Calculated properties

According to PBEsol+U, gold at the copper position (AuCu) in CuPbF6 in P-1 (1 of 4 replaced) (remark: doubtful: the run may have ended in a false, metastable or unconverged electronic or spin state) has a net spin moment of the cell of 2 μB. At the DFT-HSE06 level, a (0 0 1)-oriented surface of thallium manganese trichloride (TlMnCl3) in Pnma (21.7 Å slab) shows an ionization potential of 6.87 eV.